Formula & Symmetry & Functional & Remark & E_f [eV per atom] \\
\hline
W6Cr7 & R-3m & PBEsol & doubtful: it includes the strain energy of another functional's geometry & 0.1 \\
ScBAs2 & Amm2 & PBE & doubtful: it includes the strain energy of another functional's geometry & -0.2 \\
MgCr2Se4 & Fd-3m & PBE & - & -0.7 \\
Nb2VFe9 & P63mc & PBE & - & -0.1 \\
ordered Mg0.5Zn0.5O & Cm & SevenNet-l3i5 (machine-learned potential) & - & -2.0 \\
CdIn4As4S & R3m & SCAN & doubtful: it includes the strain energy of another functional's geometry & -0.4 \\
TaMoCo4Ni2 & Amm2 & LDA & - & -0.3 \\
Ge4SSeTe2 & Cm & MACE-MPA-0 (machine-learned potential) & doubtful: it includes the strain energy of another functional's geometry & -0.1 \\
Zn2HgS2Te & P3m1 & PET-OMAD-S (machine-learned potential) & - & -0.4 \\
Zr2Nb2MoC5 & R-3m & revPBE & - & -0.6 \\
Si5C3Ge2 & R3m & PBE & - & 0.3 \\
ZrWMo2N4 & P-3m1 & RPBE & doubtful: it includes the strain energy of another functional's geometry & -0.4 \\
TiTaNbRu3 & Amm2 & PET-OMAD-S (machine-learned potential) & - & -0.4 \\
Pb2In2Se5 & P-3m1 & LDA & - & -0.5 \\
PbGeO2 & P4mm & LDA & - & -1.2 \\
Mg4TeO7 & F-43m & PBEsol+D3 & doubtful: it includes the strain energy of another functional's geometry & -2.1 \\